amorphous InGaZnO_x (In/Ga/Zn molar ratio 1/3/6), In atom (neighbours O at 2.09, 2.10, 2.11, 2.24, 2.30 and 2.31 Å; nearest metal Zn at 2.98 Å; 4.73 Å from the defect) at an O vacancy (charge +1; the missing O was bonded to 4 Zn; nearest metals Zn at 1.8 Å, Zn at 2.1 Å, Zn at 2.7 Å, Zn at 2.8 Å and Ga at 3.5 Å) by r²SCAN (remark: not checked against measurements; a learned potential made the glass; this method's Ga and In couplings were 30 to 70% too small in two measured radicals; the isotropic part lacks core polarization; this form is never the stable one in HSE06) => ¹¹⁵In Fermi contact hyperfine coupling 48.5 MHz, ¹¹⁵In hyperfine coupling tensor principal component (smallest in magnitude) 47.9 MHz, principal hyperfine parameter Aii of ¹¹⁵In (second largest in magnitude) 48.0 MHz, ¹¹⁵In hyperfine coupling tensor principal component (largest in magnitude) 49.7 MHz
an isolated pair of neutral Cd and In atoms, lowest electronic state found, relative to the separate atoms by scalar-relativistic PBE0 (remark: not checked against measurements) => interaction potential at an internuclear distance of 2.4 Å 0.458 eV, interaction potential at an internuclear distance of 2.6 Å -0.052 eV, interaction potential at an internuclear distance of 2.8 Å -0.251 eV
Si dangling bond bonded to two Si atoms and one Ge atom near the interface of a HfO₂/SiO₂ gate stack on strained Si₀.₇₅Ge₀.₂₅(001), Si₀.₇₅Ge₀.₂₅ at the in-plane lattice constant of Si, 0.4 Å into the Si0.75Ge0.25 from interface 1, the upper (001) face of Si0.75Ge0.25 against SiO2, total charge 0, reaction: Si-H → H in one of that atom's back bonds by r2SCAN + transition-state theory with a kT/h prefactor (remark: one path at one site in one model; the same calculation in HSE06 missed its lab check) => decadic logarithm of the forward rate constant in 1/s, corrected for zero-point energy, at 125 °C -6.8, decadic logarithm of the forward rate constant in 1/s, corrected for zero-point energy, at 400 °C 1.5, log10(k_reverse [s⁻¹]) at 125 °C, incl. ZPE 9.8, log10(k_reverse [s⁻¹]) at 400 °C, incl. ZPE 11.3
CaPdIn₄ in #63, r2SCAN structure, axes a < c < b by LAK => G/A (ballistic) across (111) 0.507 ×10¹⁵ S/m²
near-interface N dangling bond with mixed back bonds (two Si, one Ga) for Si₃N₄ on polar-oriented GaN, 1.3 Å into the amorphous Si3N4 from interface 1, the Ga face, (0001), of GaN against Si3N4, total charge 0, reaction: N-H + H′2 → N-H′ + HH′ by r2SCAN + transition-state theory with a kT/h prefactor (remark: one path at one site in one model; an end point may not be fully relaxed; more than one step, with one saddle converged; not checked against measurements) => decadic logarithm of the forward rate constant in 1/s, corrected for zero-point energy, at 125 °C 0.0, decadic logarithm of the forward rate constant in 1/s, corrected for zero-point energy, at 400 °C 5.5
amorphous In-Ga-Zn oxide (In:Ga:Zn = 1:3:2), O atom (bonded to 1 In, 1 Ga and 1 Zn; 2.51 Å from the defect) at an O vacancy holding one H (charge +1; as H on metal; the missing O was bonded to 3 Ga; nearest metals Ga at 1.7 Å, Ga at 1.9 Å, Ga at 2.0 Å, Zn at 3.5 Å and Zn at 3.5 Å) by LAK on r2SCAN geometries (remark: such values missed their lab check; a learned potential made the glass) => ¹⁷O quadrupolar coupling constant C_Q 5.17 MHz
transition state of the gas-phase protolysis Ir(EtCp)(chd) + CH3OH → Ir(CH3O)(chd) + EtCpH, singlet path; EtCpH: 1-ethylcyclopentadiene, chd: 1,3-cyclohexadiene by ωB97X-D3(BJ) => length of the developing hydrogen–carbon bond 1.40 angstrom, MBO of the forming H–C bond 0.49
bare Mo(110) surface, reaction Ru(tmm)(CO)3 → C7H5O3Ru* + H* (by C-H scission; Ru(tmm)(CO)3 = tricarbonyl(trimethylenemethane)ruthenium) at a full inhibitor layer of acetic acid (bound by AcOH → C2H3O* + O* + ½ H2; 3.9 per nm²), 1.54 nm² cell, gas at 10 Pa by transition-state theory on r2SCAN+rVV10 (remark: not checked against measurements; an unconfirmed saddle; assumes that the H is carried off; the inhibitors move aside, over an unknown barrier; with estimated vibrations) => lg(r_net / s⁻¹) per site, competing pathways excluded, T = 150 °C -0.9, lg(r_net / s⁻¹) per site, competing pathways excluded, T = 250 °C -1.3, lg(r_net / s⁻¹) per site, competing pathways excluded, T = 350 °C -1.6
gas-phase reaction [InMe2(NEtMe)]2 → 2 InMe2(NEtMe) by a collision-limit estimate on r2SCAN-D4//PBE0-D3(BJ) (remark: not checked against measurements) => log10 k∞ (s⁻¹), upper bound, 200 °C -0.6, log10 k∞ (s⁻¹), upper bound, 300 °C 3.1, log10 k∞ (s⁻¹), upper bound, 400 °C 5.7
ZnO (space group P63mc) with 2.08% Sb occupancy of the Zn sites (8.8×10²⁰ Sb atoms per cm³), periodic array of neutral dopants, at the undoped r2SCAN lattice, site symmetry 3m, no spin-orbit coupling by LAK on r2SCAN geometries (remark: the same calculation in HSE06 missed its lab check; another form is close in energy, and other methods may prefer it) => computed band gap change of the undoped host at the same electron concentration in a jellium background -0.006 eV, increase in the absorption threshold energy on adding the same number of electrons to the undoped host in jellium 1.136 eV, conductivity effective mass of the undoped host with an equal electron concentration in jellium 0.438 m_e, unscreened Drude plasma energy with the dopants replaced by jellium at the same free-electron density 1.67 eV
gas-phase reaction Hf(CH3)2Cp2 + SiH3NHSiH3 → Hf(N(SiH3)2)(CH3)2Cp + CpH, second reactant: a molecular model of an imide bridge; surface modeled: silicon nitride by ωB97X-D3(BJ) => bond length r(Hf–C) (reactant 1, reacting bond) 2.50 angstrom, Mayer bond order of the reacting Hf-C bond in the first reactant 1.67, Hirshfeld stockholder charge of the first reactant's hafnium atom 0.53 e, d(H–N) of the reacting bond in the second reactant 1.01 angstrom, Mayer's bond order for the reacting hydrogen-nitrogen bond in the second-listed reactant 0.91
diamond cubic Si, substitutional N impurity next to a substitutional B impurity, charge 0, C3v symmetry, local vibrational mode: the 2nd highest of 2, 2-fold degenerate by RPBE at r2SCAN's lattice => harmonic frequency calculated in the 64-atom host supercell with one k-point 641 1/cm
orthorhombic IrSi by r²SCAN (remark: not checked against measurements; the lattice has imaginary phonons at 295 K in one or more functionals) => Si s-state weight in the summed PDOS at EF 4 %, Si p-state weight in the summed PDOS at EF 19 %, Si d contribution to the projected density of states at the Fermi level 1 %, Ir s-state weight in the summed PDOS at EF 3 %, Ir p-state weight in the summed PDOS at EF 2 %, Ir d contribution to the projected density of states at the Fermi level 71 %
(112)[1-10] symmetric tilt boundary of a θ-CuAl₂ bicrystal with boron in interstitial boundary sites, 1.21 solute atoms per nm² by PBEsol + Landauer transport (remark: the same calculation in r2SCAN missed its lab check on pure metals' clean boundaries; may include another fault beside the boundary; a lower structure may exist; the solute hardly binds there; the solute's site lies off the boundary plane; may not be converged) => additional specific resistance due to the solute 0.15 fΩ m², RA product 0.666 fΩ m², ⟨R⟩, average electron reflection probability 40.6 %, conductance per area from the Landauer formula 0.6107 ×10¹⁵ S/m²
Ru(0001) + 6.0 Cl nm⁻² (terrace), etch step *RuCl2 + *Cl → RuCl3(g) (the Ru is an adatom, and takes Cl from the terrace), 1.01 nm² cell by r2SCAN+rVV10 => ZPVE correction to the reaction barrier -0.01 eV
4H-SiC in P63mc, Si on C's site, 4H polytype, charge +1, spin 1/2, on the quasi-cubic site of C, about C1 symmetry, nucleus: Si with 3 C at 1.87 to 1.88 Å and 1 Si at 2.16 Å, 2.16 Å from the atom with the most spin by HSE06 (remark: the isotropic part lacks core polarization) => weakest principal silicon-29 hyperfine coupling 9.91 MHz, middle principal silicon-29 HFC value by magnitude 10.3 MHz, ²⁹Si A-tensor eigenvalue of greatest magnitude 11.6 MHz
gaseous CoH2F, name: fluorodihydridocobalt by r2SCAN-D4//ωB97X-D3(BJ) (remark: not checked against measurements; a structure keeps a stray imaginary mode; not a one-electron transition, so may not be a spectrum's first strong band) => vertical detachment energy of the anion 3.02 eV
Pca2₁ HfO₂ with 6.25% Sc on cation sites, compensated by vacancies on 1.56% of O sites, (001) film at -1% biaxial strain, one quasi-random Hf30Sc2O63 cell, single domain, axis 1 the long one and 3 along the polarization as counted from fluorite by r2SCAN+rVV10 (remark: not checked against measurements) => out-of-plane d33,f of a substrate-clamped film -2.30 pm/V
gas-phase reaction SeH(NEt2) → SeH + NEt2 by a collision-limit estimate on ωB97M(2)//PBE0-D3(BJ) (remark: not checked against measurements) => log10 k∞ (s⁻¹), upper bound, 200 °C -4.5, log10 k∞ (s⁻¹), upper bound, 300 °C -0.6, log10 k∞ (s⁻¹), upper bound, 400 °C 2.1
α-cristobalite SiO₂(101) with 4.9 Q³ silanols/nm², W atom (in Cl4W; bonded to 4 Cl, and to O of the surface) of the adsorbed product of the step O-H* + WCl5 → O-WCl4* + HCl, coverage 0.61 per nm² by r2SCAN+rVV10 (remark: the product may have lower forms) => minimum bond distance r_min(W–Cl) 2.25 angstrom, max. W-Cl bond distance 2.39 angstrom, adsorbate–surface W–O bond length 1.80 angstrom, height z (z = 0 at the top heavy atom of the adsorbate-free surface) 1.4 angstrom
amorphous InGaZnO₄ with a low mass density of 4.75 g cm⁻³, Ga atom (neighbours O at 1.85, 1.88 and 1.90 Å; H at 1.53 Å; nearest metal Ga at 2.97 Å; 1.53 Å from the defect) at interstitial H (charge -1; as H on metal; nearest metals Ga at 1.5 Å, In at 3.0 Å, Ga at 3.2 Å, Ga at 3.4 Å and Ga at 3.5 Å) by LAK on r2SCAN geometries (remark: such values missed their lab check; a learned potential made the glass; usually not the lowest form at this charge) => ⁷¹Ga QCC (C_Q) -31.2 MHz, asymmetry parameter of the nuclear quadrupole interaction 0.27
gas-phase reaction PdCp2 + H2O → PdCp(OH) + CpH by CCSD(T)//PBE0-D3(BJ) (remark: not checked against measurements; a ground state's spin is unsure) => enthalpy change of the reaction at 298 K 138.0 kJ/mol
2H-MoTe₂, substitutional Zr impurity at the Mo site by DD-RSH-CAM => most positive stable charge state 0.00 e, lower end of the stable charge-state range -2 e
Mn adatom on free-standing 1L 1H-MoTe₂ with one V_Mo point defect, where it lands by r2SCAN+rVV10 => q_Bader(Mn) 0.75 e, Hirshfeld magnetic moment of Mn 4.81 Bohr magnetons, total spin magnetic moment 9 Bohr magnetons, d_min(Mn–Te) 2.60 angstrom
gas-phase reaction InH2(NEt2) → InH3 + EtN=CHMe by ωB97M(2)//PBE0-D3(BJ) (remark: not checked against measurements) => enthalpy change of the reaction at 298 K 94.0 kJ/mol
amorphous HfO₂ with 6.7 OH/nm², HfCl4 adsorbed on a full inhibitor layer of hexanethiol (bound by HexSH + OH* → C6H13S* + H2O; 4.2 per nm²), 1.19 nm² cell, gas at 10 Pa by transition-state theory on rev-vdW-DF2//r2SCAN+rVV10 (remark: not checked against measurements; one patch of a glass that a learned potential made; the adsorbed precursor has a lower state, perhaps behind a barrier; with estimated vibrations) => log10 θ_mol,eq (fractional, non-reactive) at 250 °C -10.4
Mg₃Ru₂ in #213, r2SCAN structure by HSE06 => average carrier speed at the Fermi level 3.45 ×10⁵ m/s
β-Si₃N₄(0001) with NH₂ and NH coverages of 6.0 and 6.0 nm⁻², etch step (*N)2(*NH)GeF + HCl(g) → (*N)2GeClF···*NH2 (HCl adding across the Ge-N back bond (to *NH); Ge in place of the reacting Si atom), 1.50 nm² cell by HSE06-D3(BJ)//r2SCAN+rVV10 (remark: r2SCAN+rVV10 missed its lab check on barriers; a higher saddle may lie on the way; a proton is already shared or passed in the adsorbed state) => E_act (adsorbed reactants → TS) 1.30 eV
interstitial C at the Σ5 (310)[001] symmetric tilt grain boundary in fluorite CoSi2, 1.12 solute atoms per nm² by r2SCAN + Landauer transport (remark: this method missed its lab check on pure metals' clean boundaries; a lower structure may exist; may not be converged) => additional specific resistance due to the solute 0.94 fΩ m², RA product 3.29 fΩ m², ⟨R⟩, average electron reflection probability 72.3 %, conductance per area from the Landauer formula 0.2200 ×10¹⁵ S/m²
gas-phase reaction BMe2(CH2Ph) → BMe2 + CH2Ph by a collision-limit estimate on PBE0-D3(BJ) (remark: not checked against measurements) => log10 k∞ (s⁻¹), upper bound, 200 °C -20.7, log10 k∞ (s⁻¹), upper bound, 300 °C -13.6, log10 k∞ (s⁻¹), upper bound, 400 °C -8.6
gaseous AuCl(NCMe), NCMe: acetonitrile by PBE0-D3(BJ) => magnitude of the dipole moment 10.63 D, E(HOMO) -7.00 eV, computed ΔE_HOMO-LUMO 6.07 eV, ZPE 127.1 kJ/mol, absolute entropy at 298 K (standard state) 343 J/(mol K), harmonic ν̃ of the most intense IR band 1456 1/cm
N–Ar pair (neutral atoms, isolated), lowest electronic state found, the interaction energy over the bare nuclei's repulsion by scalar-relativistic r2SCAN (remark: not checked against measurements) => ratio of the interatomic potential to the unscreened nuclear Coulomb repulsion at 1.4 Å 0.00392, ratio of the interatomic potential to the unscreened nuclear Coulomb repulsion at 1.5 Å 0.00332, ratio of the interatomic potential to the unscreened nuclear Coulomb repulsion at 1.6 Å 0.00299, ratio of the interatomic potential to the unscreened nuclear Coulomb repulsion at 1.8 Å 0.00283, ratio of the interatomic potential to the unscreened nuclear Coulomb repulsion at 2 Å 0.00168, ratio of the interatomic potential to the unscreened nuclear Coulomb repulsion at 2.2 Å 0.000937